- Co2GaGe2 (#164): DFT (r2SCAN) density of states within about 0.2 eV of the Fermi level 0.326 states/eV per atom
- Al3VZr2 (#166), -1.2% uniaxial deformation along [0001]: HSE12s density of states within about 0.2 eV of the Fermi level 0.400 states/eV per atom, spin polarisation near the Fermi level 25.82 %, largest spin moment on one atom 2.261 μB
- Bi2Ga3In2P3 (#160): DFT (r2SCAN) density of states within about 0.2 eV of the Fermi level 0.120 states/eV per atom
- CSc2Se (#194), same cell size and shape as Y2CSe: DFT (PBEsol) density of states within about 0.2 eV of the Fermi level 0.093 states/eV per atom
- LiMgPdSn (F-43m): HISS density of states within about 0.2 eV of the Fermi level 0.221 states/eV per atom, mean Fermi velocity 11.84 10⁵ m/s
- IrSi5Ti2 (#21): rSCAN density of states within about 0.2 eV of the Fermi level 0.450 states/eV per atom
- Nb2MoZn (P4/mmm): r2SCAN+rVV10 density of states within about 0.2 eV of the Fermi level 0.458 states/eV per atom
- CuW (#123), same cell size and shape as WIr: DFT (PBEsol) density of states within about 0.2 eV of the Fermi level 0.793 states/eV per atom, mean Fermi velocity 4.516 10⁵ m/s, Drude plasma energy (mean over directions) 6.320 eV, Drude plasma energy (in the basal plane) 6.962 eV, Drude plasma energy (along c) 4.783 eV, resistivity times mean free path, ρλ (mean over directions) 7.565 10⁻¹⁶ Ω m²
- Ag2MgS4Sb (#121): DFT (r2SCAN) density of states within about 0.2 eV of the Fermi level 0.377 states/eV per atom
- AsNb3P2 (#187): DFT (r2SCAN) density of states within about 0.2 eV of the Fermi level 0.225 states/eV per atom, Drude plasma energy (mean over directions) 2.113 eV, Drude plasma energy (in the basal plane) 1.898 eV, Drude plasma energy (along c) 2.490 eV, resistivity times mean free path, ρλ (mean over directions) 46.44 10⁻¹⁶ Ω m², resistivity times mean free path, ρλ (in the basal plane) 56.60 10⁻¹⁶ Ω m²
- CoIn2NiSb2 (#160): DFT (r2SCAN) density of states within about 0.2 eV of the Fermi level 0.301 states/eV per atom
- Au2Sr (#227), same cell size and shape as SrPd2: revTPSS density of states within about 0.2 eV of the Fermi level 0.558 states/eV per atom
- AgAl2YZn (#107): M11-L density of states within about 0.2 eV of the Fermi level 0.380 states/eV per atom
- BCaCu3 (#99): DFT (PBEsol) density of states within about 0.2 eV of the Fermi level 0.273 states/eV per atom, shear modulus (Hill average) 36.50 GPa, Young's modulus (Hill average) 98.69 GPa, elastic constant C11 212.7 GPa, elastic constant C12 41.45 GPa, elastic constant C13 70.20 GPa
- Ag2AuCu (#123): DFT (r2SCAN) density of states within about 0.2 eV of the Fermi level 0.257 states/eV per atom, mean Fermi velocity 10.42 10⁵ m/s, Drude plasma energy (mean over directions) 8.701 eV, Drude plasma energy (in the basal plane) 8.818 eV, Drude plasma energy (along c) 8.461 eV, resistivity times mean free path, ρλ (mean over directions) 8.634 10⁻¹⁶ Ω m²
- Se5TeZr3 (#156): HSE06+D3(BJ) density of states within about 0.2 eV of the Fermi level 0.093 states/eV per atom
- C4Hf3Nb (#47): vdW-DF2 density of states within about 0.2 eV of the Fermi level 0.234 states/eV per atom
- AgC2SnTi4 (#187): DFT (PBEsol) density of states within about 0.2 eV of the Fermi level 0.614 states/eV per atom, shear modulus (Hill average) 76.17 GPa, Young's modulus (Hill average) 194.2 GPa, elastic constant C11 278.3 GPa, elastic constant C12 98.80 GPa, elastic constant C13 68.64 GPa
- CsCl-type AlPd, +3.38% [110]/[001] shear strain: DFT (PBEsol) density of states within about 0.2 eV of the Fermi level 0.315 states/eV per atom, mean Fermi velocity 10.38 10⁵ m/s, energy relative to the unstrained cell 4.671 meV/atom, shear stress 3.216 GPa
- Al3CoNiPt (#99): hybrid DFT (HSE06) density of states within about 0.2 eV of the Fermi level 0.269 states/eV per atom
- Pd5Tl (Cmmm): DFT (PBEsol) density of states within about 0.2 eV of the Fermi level 0.976 states/eV per atom, shear modulus (Hill average) 47.92 GPa, Young's modulus (Hill average) 131.9 GPa, Poisson's ratio (Hill average) 0.376, longitudinal speed of sound in a polycrystal 4.290 km/s, transverse speed of sound in a polycrystal 1.912 km/s
- C3Ta2Ti (#71): WC density of states within about 0.2 eV of the Fermi level 0.301 states/eV per atom
- AuY2Zn (#123): WC density of states within about 0.2 eV of the Fermi level 0.732 states/eV per atom, mean Fermi velocity 3.518 10⁵ m/s
- SnSeTe (P3m1): rVV10+SOC density of states within about 0.2 eV of the Fermi level 0.584 states/eV per atom
- Al5CaRh (#123): hybrid DFT (HSE06) density of states within about 0.2 eV of the Fermi level 0.251 states/eV per atom, shear modulus (Hill average) 66.57 GPa, Young's modulus (Hill average) 158.8 GPa, elastic constant C11 186.6 GPa, elastic constant C12 30.49 GPa, elastic constant C13 46.04 GPa
- HgZr5 (#123), same cell size and shape as Zr5Zn: hybrid DFT (HSE06) density of states within about 0.2 eV of the Fermi level 1.059 states/eV per atom
- LaZn3Ga (I4mm): PBEsol+D3(BJ)+SOC density of states within about 0.2 eV of the Fermi level 0.416 states/eV per atom
- AlSnSr (#187): DFT (PBEsol) density of states within about 0.2 eV of the Fermi level 0.385 states/eV per atom, mean Fermi velocity 6.496 10⁵ m/s, shear modulus (Hill average) 29.80 GPa, Young's modulus (Hill average) 72.59 GPa, elastic constant C11 102.9 GPa, elastic constant C12 43.66 GPa
- Mo2CSi (P63/mmc): mBEEF density of states within about 0.2 eV of the Fermi level 0.572 states/eV per atom
- Pt2CdGa2 (P-3m1): DFT (r2SCAN) density of states within about 0.2 eV of the Fermi level 0.333 states/eV per atom
- B2 AlRu: rSCAN density of states within about 0.2 eV of the Fermi level 0.768 states/eV per atom, mean Fermi velocity 5.750 10⁵ m/s
- TaWTi2C4 (Pmm2): LAK density of states within about 0.2 eV of the Fermi level 0.611 states/eV per atom